Formula, Symmetry, System, Functional, Result
Co7Mo3Nb2Al, "R3m, no. 160", -, PBEsol, magnetic moment 0.07 μ_B/atom
Ga6InAs7, "R3m, no. 160", +1.6% biaxial strain parallel to (11-20), PBE, calculated band gap E_g 0.00 eV